Simulation summary

- KAu(IO3)4 (C2), Au vacancy, in equilibrium with the phases into which the crystal would decompose: r2SCAN with HSE06 band edges (remark: further charges may be stable) formation energy (charge -3, Fermi level at VBM) 9.59 eV
- (40-1) EuCu2Sn2 surface (C2/m, #12), Cu-terminated, with EuSn2 beneath: r2SCAN meta-GGA specific surface energy 0.71 J/m²
- molybdenite (MoS2) (P6_3/mmc, #194), O_S–F_S center: HSE06 hybrid DFT binding energy of the complex for p-type limit, EF = Ev (positive means attraction) 0.31 eV, binding energy of the complex for EF = Ev + Eg/2 (positive means attraction) 0.32 eV, binding energy of the complex for n-type limit, EF = Ec (positive means attraction) 0.28 eV, binding energy of the complex for neutral defects (positive means attraction) 0.32 eV
- ThNBr (P4/nmm, #129), Th_i defect: r2SCAN+rVV10 with HSE06 band edges ZPL (e⁻ capture at q = +4) 2.34 eV, reorganisation energy λ for electron capture by a centre of charge +4 0.45 eV, mean energy of the phonons coupled to electron capture by a center of charge +4 44 meV, lower bound on the Huang–Rhys factor S for electron capture in charge state +4 10.1, classical electron capture barrier for charge state +4 2.00 eV, vertical emission energy for radiative electron capture by the +4 state 1.89 eV
- Ni0.5Mg0.5PdF6 (R-3), random alloy: HSE06 hybrid DFT computed band gap 3.41 eV
- CuRh2S2Se2 (Fd-3m, #227), random solid solution: r2SCAN meta-GGA heat of formation -0.52 eV per atom
- (11-2) ScAgAu3 surface (Cm, #8), ScAgAu3-terminated, with ScAgAu3 beneath: r2SCAN meta-GGA surface energy averaged over both terminations 1.19 J/m², isotropic part of the mean tensile surface stress 2.2 N/m
- Cu2BeSiS4 (I-42m, #121), Be_Cu defect: HSE06 hybrid DFT (0/+) CTL above the VBM 2.19 eV, (0/+) CTL below the CBM 0.52 eV, (−/0) CTL above the VBM 2.24 eV, (−/0) CTL below the CBM 0.47 eV
- Y2SiO4(CO3) (P-1), neutral C vacancy, C-rich: r2SCAN meta-GGA formation enthalpy 6.85 eV
- C8H8Cu3I3N6S (P-1, #2): r2SCAN+rVV10 shortest N–H bond length 1.01 Å, shortest C–H bond length 1.08 Å, shortest C–N bond length 1.16 Å, shortest C–S bond length 1.67 Å, shortest Cu–N bond length 2.02 Å, shortest Cu–I bond length 2.56 Å
- InScN (In fraction 0.75) (P6_3mc, #186), random solid solution: HSE06 hybrid DFT computed band gap 1.78 eV
- HfW2O8 (P-3m1): r2SCAN+rVV10 shortest W–O bond length 1.72 Å, shortest Hf–O bond length 2.06 Å